1. Sr₂AsBr [R3̄m, no. 166], +3.6% biaxial strain in the (0001) plane, other dimensions held: r²SCAN lowest optical phonon at the zone centre (negative if imaginary) 48.96 cm⁻¹, mean electronic relative permittivity 4.936, long-wavelength refractive index (mean over directions) 2.222
2. Pd₄Au [Immm, no. 71], +1.5% biaxial strain in the (010) plane: r2SCAN+SOC theoretical band gap 0.00 eV
3. KLiSe [Pnma, no. 62]: r²SCAN hole mass (harmonic mean over directions) 0.856 m_e, highest zone-centre vibration of the computed cell 342.8 cm⁻¹
4. LaCuZnGa2 [I-4m2]: r²SCAN formation energy -0.54 eV per atom
5. HfPtZn [P6̄2m, no. 189]: HSE density of states within about 0.4 eV of the Fermi level 0.479 states/eV per atom, highest zone-centre vibration of the computed cell 206.2 cm⁻¹
6. La₂CdCu [P4/mmm, no. 123]: GGA-PBEsol density of states within about 0.2 eV of the Fermi level 1.004 states/eV per atom, mean Fermi velocity 3.433 10⁵ m/s, shear modulus (Hill average) 17.15 GPa, Young's modulus (Hill average) 46.51 GPa, elastic constant C11 66.06 GPa, elastic constant C12 48.94 GPa
7. ZnTlAlS4 [I-4]: rSCAN theoretical band gap 1.79 eV
8. spinel MgTi₂O₄, +2% uniaxial strain along [001], other dimensions held: GFN1-xTB (tight binding) lowest optical phonon at the zone centre (negative if imaginary) 65.73 cm⁻¹
9. ordered Ti₀.₅Zr₀.₅Zn [Fm3̄m, no. 225]: r²SCAN (remark: doubtful) electrons' mean free path at 300 K 17.95 nm
10. Sr2ScAuO6 [Fm-3m]: vdW-DF3-opt1 shear modulus (Hill average) 86.51 GPa, Young's modulus (Hill average) 219.2 GPa, elastic constant C11 314.6 GPa, elastic constant C12 77.69 GPa, elastic constant C44 69.95 GPa
11. Ca2SiF8 [C2/m]: GGA-PBEsol lowest optical phonon at the zone centre (negative if imaginary) 98.40 cm⁻¹, mean electronic relative permittivity 2.184, long-wavelength refractive index (mean over directions) 1.478
12. AgZnBi [C2/m]: HSE formation energy 0.03 eV per atom